Calculated properties

r2SCAN+rVV10 predicts that the reaction Si-CH3 + HBr → Si-Br + CH4 of one molecule with one Si-CH3 bond in organosilica glass (SiCOH) with Si:CH3 = 3:2 (model composition Si27C18O45H54) (attack on Si bonded to 3 O and 1 C, cleaving one typical 1.85 Å bond to C that carries 3 H and 1 Si, at 108°, 112° and 113° to that bond) (remark: this method missed its lab check on reaction energies; the glass is a bond-switching model) has a ΔG of reaction with the byproduct outgassed at 25 °C, 1 bar per gas of -0.88 eV, a ΔG of reaction with the byproduct outgassed at 400 °C, 1 bar per gas of -0.81 eV and a ΔG of reaction with the byproduct outgassed at 900 °C, 1 bar per gas of -0.70 eV.